First-principles data

When a Zn atom (neighbours O at 1.92, 1.96, 1.98 and 2.04 Å; nearest metal Ga at 3.25 Å; 3.1 Å from the defect) at interstitial H (charge +1; as a hydroxyl; nearest metals Zn at 2.4 Å, In at 2.7 Å, In at 2.7 Å, In at 2.8 Å and Zn at 2.9 Å) in amorphous phase of In-Ga-Zn-O with 2:1:2 cation stoichiometry is calculated with LAK ΔSCF on r2SCAN geometries (remark: not checked against measurements; a learned potential made the glass; without the cell's charged background, about 0.2 eV higher per unit of positive charge), the Zn 2p chemical shift in binding energy, referenced to the average of all Zn sites in the defect-free film is -0.74 eV.